F-43m copper(I) bromide (110) grown on Fd-3m silicon(100), coincidence cell 4 | r²SCAN+rVV10 | work of separation 1.04 J m-2 | shortest nearest-neighbour distance across the interface 2.20 Å | interface dipole potential -0.0513 eV